Computed values

PBEsol predicts that Y3ScO6 (yttrium scandium oxide) (No. 146) (-0.5% biaxial strain in the (10-10) plane) (remark: doubtful) has a hole eff. mass (directional harmonic avg.) of 2.916 m₀.

mBJ predicts that Li2TeO3 (lithium tellurite) (No. 9) (+1% biaxial strain in the (100) plane, other dimensions held) (remark: doubtful) has a hole eff. mass (directional harmonic avg.) of 2.371 m₀.